Formula  Symmetry  Case  Method  Ionization potential [eV]
NbRhSb  No. 216  (110)-oriented surface, 8.7 Å film  PBEsol  4.57
SrAgVTe3  P21/m  (010) surface, 8.4 Å film  HSE06  4.74
MgBe2S3  No. 9  (010)-oriented surface, 16.4 Å film  HLE17  7.57
In3AsSSe2  No. 31  (100)-oriented surface, 10.3 Å film  BEEF-vdW  5.64